compound; symmetry; functional; result
AgRbO; I4/mmm; HSE06; theoretical band gap 2.85 eV
NaCrAsO; Pmma; r2SCAN; "mean Bader basin volume (Na) 9.8 Å³; mean Bader basin volume (Cr) 9.8 Å³; mean Bader basin volume (As) 33.4 Å³; mean Bader basin volume (O) 14.8 Å³"
PuNa₂Cs₃Br₉; P3̄m1; r2SCAN+rVV10; net moment 0.00 μB/atom
In₂Ti; P4/mmm; r2SCAN; "mean Bader basin volume (Ti) 14.2 Å³; mean Bader basin volume (In) 25.7 Å³"
C₃₂H₂₈Cl₂CuN₄; P1̄; r2SCAN+rVV10; hole mass (at 7° from [110]) 38 m_e
Ga₉Ag₂Ca₃; Immm; r2SCAN; "reflectance (450 nm) 62 %; reflectance (550 nm) 64 %; reflectance (633 nm) 64 %; reflectance (650 nm) 63 %"
UTlGeO₅; C2/c; r2SCAN+U; sizes of spin moments (with spin-orbit coupling, U) 0.83 μB
ZrPd4Zn2Ga; P4/mmm; r2SCAN; volume 15.2 Å³/atom
Zn₂Ni₂Y; I4/mmm; r2SCAN; "width of hyperbolic range 0.00 eV; mean interband ε2 from 800 to 2500 nm 47"
Cr₂NiCuO₈; C2/m; r2SCAN+U; "mean Bader basin volume (Cu) 8.9 Å³; mean Bader basin volume (Ni) 8.5 Å³; mean Bader basin volume (Cr) 7.2 Å³; mean Bader basin volume (O) 13.7 Å³"
ThBC; P4122; r2SCAN; energy of formation -0.58 eV/atom
TiAlCa₂Si₂O₉F; P1; r2SCAN; "field gradient Vzz (Al) 0.64 ×10²¹ V/m²; field gradient's asymmetry (Al) 0.54; quadrupole coupling size (Al) 2.28 MHz; highest NQR line (Al) 0.650 MHz; field gradient Vzz (Ti) 2.53 ×10²¹ V/m²; field gradient's asymmetry (Ti) 0.64"
Sn₂Ba₅P₆; Pbam; HSE06; theoretical band gap 0.79 eV
SnCdCs₂Cl₆; Fm3̄m; r2SCAN+rVV10; mean electron mass 0.33 m_e
InMn₂O₅; Pbam; r2SCAN+U; "energy above hull 6 meV/atom; density 5.89 g/cm³"
ordered PuI₀.₅Cl₁.₅; C2/m; r2SCAN+U; "theoretical least direct gap 0.43 eV; theoretical band gap with spin-orbit coupling 0.15 eV"